We ran LDA on As substituting for Sn in Mg6GaSn (P4/mmm) (1 in 8) (remark: doubtful: it includes the strain energy of another functional's geometry) and found that its substitution energy is -0.2 eV.